Computed values

Mn₂NiAuBi₂ (R3m) by DFT-PBE -> crystallographic density Dx 10.12 g cm⁻³, average nearest-neighbor distance 2.662 Å, unit-cell parameter a 4.474 Å, length of lattice vector c 22.25 Å, mean distance between the Bi site and its first-shell neighbors 2.911 Å
InAl2N3 (Cmc21), +0.75% uniaxial strain along [001] by r2SCAN+rVV10 -> calculated Eg^dir 1.910 eV
LiLaCrO₄ (P4/nmm) by PBE+U -> net spin moment 0.00 Bohr magnetons per atom
IrGe (Pnma) by optB88-vdW -> density of states within about 0.2 eV of the Fermi energy 0.574 states/eV per atom
vacancy-ordered double perovskite rubidium hexabromostannate (Fm-3m) by HSE06@PBE -> calculated Eg^dir 2.317 eV
Li₂MnN₂ (P-3m1), [1-100] axis strained uniaxially by +1.5% by DFT-r2SCAN -> minimum optical phonon frequency ω_min at the Γ point (imaginary modes negative) 312.1 1/cm
Cd₅MgS₃Se₃ (P3m1) by DFT-PBEsol -> enthalpy of formation -0.71 eV per atom
BiSbSe₂Te (R3m) by DFT (LDA) -> minimum optical phonon frequency ω_min at the Γ point (imaginary modes negative) 52.40 1/cm
PtNi₃Ge₂Si₂ (P4mm), (001) in-plane biaxial strain of -2% by rVV10 -> density of states within about 0.2 eV of the Fermi energy 0.324 states/eV per atom
Zr₂InC MAX phase (P6₃/mmc), uniaxial [0001] strain of -3%, laterally clamped by WC -> density of states within about 0.2 eV of the Fermi energy 0.306 states/eV per atom
FeCo₂S₄ (C2/m) by DFT-PBE -> mean distance between the S site and its first-shell neighbors 2.293 Å
ordered W₁.₂Mo₀.₈Ni (P4₂/mnm) by DFT-PBE -> net spin moment 0.00 Bohr magnetons per atom
Ba₂SnTiO₆ (P4/mmm) by PBEsol0 -> calculated energy band gap 4.01 eV
Al4HfZrC5 (R3m) by DFT-r2SCAN -> density of states within about 0.4 eV of the Fermi energy 0.136 states/eV per atom
GaGe₂SbTe₅ (P3m1) by DFT (LDA) -> volume per atom 27.0 Å3/atom
Ti₂V₂Si₃Ge (Pm) by rSCAN (remark: doubtful: it includes the strain energy of another functional's geometry) -> enthalpy of formation -0.53 eV per atom